Q: What does DFT (r2SCAN) give for Y2Hf2O7 pyrochlore?
A: The static dielectric constant ε0 is 35.9.